DFT results

formula  symmetry  case  theory  remark  top zone-centre optical mode [cm^-1]
AuBiS$_{2}$  R$\bar{3}$m  +1.5% biaxial strain in the (0001) plane  PBEsol  without LO-TO splitting  392
Cd$_{3}$HgTe$_{4}$  R3m  at 1 GPa  HSE06  without LO-TO splitting  160